| formula | space group | theory | result |
|---|---|---|---|
| Rb3Fe2Cl9 | P63mc | HSE06+D3 | total magnetic moment per atom 0.00 Bohr magnetons per atom |
| DyB₂O₄Cl | P1̄ | r²SCAN+rVV10 | volume per atom 12.2 Å³ per atom |
| Ba2FeMoO6 | P4/mmm | r²SCAN | mass per unit volume 6.58 g/cc; atomisation energy per atom 5.69 eV/atom; Fermi-level density of states 0.179 per eV per atom |
| silver cadmium iodide | I4̄2m | r²SCAN+rVV10 | total magnetic moment per atom 0.00 Bohr magnetons per atom |